Simulation summary

Compound & Space group & System & Method & Remark & Calculated band gap [eV] \\
\hline
PtAs & #164 & - & rev-vdW-DF2 & - & 0.00 \\
Mg$_4$YSc$_3$Ir$_2$ & #38 & - & AM05 & - & 0.00 \\
orthorhombic SiS$_2$ & - & under uniaxial strain of -1.5% in the [100] direction, other dimensions fixed & HSE06+D3 & doubtful: the k-points may have missed a band edge, or a crossing of bands & 4.04 \\
Li$_2$GeS$_3$ & #44 & - & HSE06 & - & 2.35 \\